Crystal & Case & Functional & Remark & Result \\
\hline
amorphous Ga$_{2}$O$_{3}$ & H atom (neighbours Ga at 1.56 Å (which has 2 O); nearest O at 2.41 and 2.59 Å) at an O vacancy with one H 2.1 Å away (charge 0; as H on metal; the missing O was bonded to 3 Ga; the metals nearest to the vacant site are Ga at 1.1 Å, Ga at 1.8 Å, Ga at 3.0 Å, Ga at 3.5 Å and Ga at 3.7 Å) & HSE06 on r2SCAN geometries & a learned potential made the glass; this form is never the stable one in HSE06 & integrated s spin density within the atom's PAW sphere 0.077 electrons \\
amorphous InGaZnO4 of low density (5.53 g/cm³) & O atom (neighbours Ga at 1.81 Å (which has 4 O), Ga at 1.88 Å (4 O), In at 2.18 Å (4 O); 3.3 Å from the defect) at an O vacancy with one H 2.4 Å away (charge 0; as H on metal; the missing O was bonded to 2 In and 1 Zn; the metals nearest to the vacant site are In at 1.9 Å, In at 2.3 Å, Zn at 2.4 Å, In at 3.2 Å and Zn at 3.3 Å) & LAK on r2SCAN geometries & a learned potential made the glass; this form is never the stable one in HSE06 & integrated s spin density within the atom's PAW sphere 0.006 electrons; p-projected spin density integrated over the atomic PAW sphere 0.036 electrons \\
amorphous mixed oxide of indium, gallium and zinc in the atomic proportions 1:3:6 & Zn atom (neighbours O at 1.93, 1.98 and 2.04 Å; nearest metal Zn at 2.80 Å; 1.58 Å from the defect) at an O vacancy with one H 2.4 Å away (charge 0; as H on metal; the missing O was bonded to 1 Ga and 2 Zn; the metals nearest to the vacant site are Zn at 1.6 Å, Ga at 1.8 Å, Ga at 2.7 Å, Zn at 2.9 Å and Zn at 3.4 Å) & r2SCAN & a learned potential made the glass; this form is never the stable one in HSE06 & integrated s spin density within the atom's PAW sphere 0.067 electrons; p-projected spin density integrated over the atomic PAW sphere 0.058 electrons; d-orbital spin population in the atom's PAW sphere 0.000 electrons \\
amorphous indium zinc oxide with an atomic In:Zn ratio of 5:1 & O atom (neighbours Zn at 1.96 Å (which has 4 O), In at 2.11 Å (5 O), In at 2.20 Å (4 O), In at 2.27 Å (6 O); 2.42 Å from the defect) at an O vacancy with one H 2.6 Å away (charge 0; as H on metal; the missing O was bonded to 3 In; the metals nearest to the vacant site are In at 2.0 Å, In at 2.1 Å, In at 2.3 Å, Zn at 3.3 Å and Zn at 3.3 Å) & HSE06 on r2SCAN geometries & a learned potential made the glass; it may ionize in a larger cell; this form is never the stable one in HSE06 & integrated s spin density within the atom's PAW sphere 0.012 electrons; p-projected spin density integrated over the atomic PAW sphere 0.067 electrons \\